r2SCAN+rVV10 run on I4/mmm ZrAl3(001) on P63/mmc Mg(0001) finished: work of separation W_sep = 1.80 J m⁻², closest atomic contact across the interface = 2.84 angstrom, contact potential difference Φ(ZrAl3) − Φ(Mg) = 0.405 eV
r2SCAN+rVV10 run on Se(10-10)/CuInS2(110) interface, fit 3 finished: work of separation W_sep = 0.225 J m⁻², closest atomic contact across the interface = 2.61 angstrom, interfacial dipole = -0.582 eV
r2SCAN+rVV10 run on Pt(111)/PbS(111) interface, fit 4 (remark: this method failed a lab check: work of separation) finished: work of separation W_sep = 0.946 J m⁻²
r2SCAN+rVV10 run on Mo2B(101)/GdAlO3(001) interface (remark: this method failed a lab check: work of separation) finished: work of separation W_sep = 2.39 J m⁻²
r2SCAN+rVV10 run on Pm-3m ZrRh3(111) on I4/mcm CuAl2(110) finished: work of separation W_sep = 4.49 J m⁻², closest atomic contact across the interface = 2.44 angstrom, contact potential difference Φ(ZrRh3) − Φ(CuAl2) = -0.0178 eV
r2SCAN+rVV10 run on Im-3m K(110) on I41/a BaWO4(112) (remark: this method failed a lab check: work of separation) finished: work of separation W_sep = 0.444 J m⁻²
r2SCAN+rVV10 run on P42/mnm CoGa3(100) on F-43m InP(110) (remark: this method failed a lab check: work of separation) finished: work of separation W_sep = 1.42 J m⁻²
r2SCAN+rVV10 run on ZnSnP2(110)/GaAs(110) interface finished: work of separation W_sep = 1.81 J m⁻², closest atomic contact across the interface = 2.34 angstrom, interfacial dipole = 0.0725 eV